Calculated properties

crystal  system  functional  remark  charge state stable throughout the band gap of amorphous InGaZnO4 [e]
V_O + H + F complex near the a-SiO2/a-InGaZnO4 interface  depth in a-InGaZnO4 = 1.2 Å, relative to interface 2  DFT-HSE06  one site in one model; shallow levels aren't counted  2